HgCdS2 (P4/mmm); PBEsol; density of states N(E) averaged over approximately E_F ± 0.2 eV: 0.267 states/eV per atom; Fermi-surface average of v_F: 5.370 10⁵ m/s